DFT (r2SCAN) predicts that Ba2Pt2Cu in Immm has a states at the Fermi level of 0.33 per eV per atom.